| formula | symmetry | functional | calculated energy band gap [eV] |
|---|---|---|---|
| cubic spinel In₂CdO₄ | - | PW91 | 0.9 |
| Ag₂Li₂Cl₃Br | R3m, no. 160 | HSE06+D3(BJ) | 4.0 |